Simulation summary

hybrid DFT (HSE06) run on Zr₂TiMo₃N₆ (P312, #149), neutral zirconium-on-molybdenum antisite (site 3 of 3), 36-atom cell finished: mean density of states in a window of roughly ±0.4 eV centred on EF = 0.257 states/eV per atom
SCAN run on AgRa2ReS5O (I4mm) finished: mean density of states in a window of roughly ±0.4 eV centred on EF = 0.619 states/eV per atom
DFT-PBEsol run on Pt₂Si₃ (P6₃/mmc, #194), bismuth incorporated on the silicon sublattice (6-fold site), 4.17% Bi finished: mean density of states in a window of roughly ±0.4 eV centred on EF = 0.314 states/eV per atom
DFT (r2SCAN) run on LaIr3Ni2 (P6/mmm), neutral La-on-Ni antisite, 36-atom cell finished: mean density of states in a window of roughly ±0.4 eV centred on EF = 0.822 states/eV per atom
hybrid DFT (HSE06) run on Mo₅B₃ (Fmmm, #69) finished: mean density of states in a window of roughly ±0.4 eV centred on EF = 0.413 states/eV per atom
HSE12s run on Co₃NiAl₄ (P4/mmm, #123) finished: mean density of states in a window of roughly ±0.4 eV centred on EF = 0.234 states/eV per atom, spin polarisation in the vicinity of the Fermi level = -15.63 %, highest spin moment of any atom = 1.467 μB
optPBE-vdW run on Zr₁₀In₃Bi₃ (P-62m, #189), neutral nitrogen interstitial defect, 32-atom cell finished: mean density of states in a window of roughly ±0.4 eV centred on EF = 0.718 states/eV per atom
hybrid DFT (HSE06) run on Fe₂B₂O₅ (P-1, #2), neutral iron-on-boron antisite (site 1 of 2), 36-atom cell finished: mean density of states in a window of roughly ±0.4 eV centred on EF = 0.018 states/eV per atom, total magnetization of the cell = 37 μB, highest spin moment of any atom = 3.904 μB